{"compound": "Dy4Os7Sn6", "space_group": "Im-3m", "method": "r²SCAN", "remark": "4f moments left out; the magnetic order is undecided", "net magnetization [μ_B/atom]": 0.10}
{"compound": "TmTi3Bi4", "space_group": "Fmmm", "method": "r²SCAN", "remark": "4f moments left out", "net magnetization [μ_B/atom]": 0.00}
{"compound": "Yb7Au3", "space_group": "P63mc", "method": "r²SCAN", "net magnetization [μ_B/atom]": 0.00}
{"compound": "Ba5(O2)4(OH)2", "space_group": "C2", "method": "r²SCAN", "net magnetization [μ_B/atom]": 0.00}
{"compound": "Li2SrCdN2", "space_group": "R-3m", "method": "r²SCAN", "net magnetization [μ_B/atom]": 0.00}
{"compound": "K3O(NO3)", "space_group": "R3m", "method": "r2SCAN+rVV10", "net magnetization [μ_B/atom]": 0.00}
{"compound": "GdFe2Ge2", "space_group": "I4/mmm", "method": "r²SCAN", "remark": "the magnetic order is undecided", "net magnetization [μ_B/atom]": 2.47}
{"compound": "N2O4", "space_group": "P21/c", "method": "r2SCAN+rVV10", "net magnetization [μ_B/atom]": 0.00}
{"compound": "K2Pd4As2F", "space_group": "R-3m", "method": "r²SCAN", "net magnetization [μ_B/atom]": 0.00}
{"compound": "Rb2(OH)2·H2O", "space_group": "Imm2", "method": "r2SCAN+rVV10", "net magnetization [μ_B/atom]": 0.00}
{"compound": "BeAlVO4", "space_group": "Cmcm", "method": "r2SCAN+U", "net magnetization [μ_B/atom]": 0.00}
{"compound": "SrPbLuTaO6", "space_group": "R3", "method": "r²SCAN", "net magnetization [μ_B/atom]": 0.00}
{"compound": "Ni9Fe4O15", "space_group": "P3", "method": "r2SCAN+U", "net magnetization [μ_B/atom]": 0.00}
{"compound": "Ba2SrSnN", "space_group": "P4/mmm", "method": "GGA-PBEsol", "remark": "the magnetic order is undecided", "net magnetization [μ_B/atom]": 0.06}
{"compound": "Na3Ta6W8H15", "space_group": "I4/mmm", "method": "r²SCAN", "net magnetization [μ_B/atom]": 0.00}
{"compound": "CrVO4-type TiPO4", "space_group": "Cmcm", "method": "r2SCAN+U", "net magnetization [μ_B/atom]": 0.00}